{"compound": "rutile GeO2", "space_group": "P42/mnm", "system": "Al substituting for Ge, 1 in 8", "method": "r²SCAN", "cell length a [Å]": 4.412, "c-axis length [Å]": 2.872, "mean distance between the dopant and its 6 nearest neighbours [Å]": 1.892, "relative change in volume per atom [%]": -0.301}
{"compound": "Al1 Ni1 Pd1 Rh1", "space_group": "F-43m", "system": "neutral Pd_Al, 32-atom cell, μi = μi(pure element)", "method": "SevenNet-0 (machine-learned potential)", "defect formation energy [eV]": 2.57}
{"compound": "Ag1 F5 Fr1", "space_group": "C2/m", "method": "r²SCAN", "shortest nearest-neighbor distance [Å]": 1.910}
{"compound": "TaMo3S6Se2", "space_group": "P-6m2", "system": "I substituting for Se, 1 in 8", "method": "HSE06+D3(BJ)", "substitution energy E_sub [eV]": 0.16}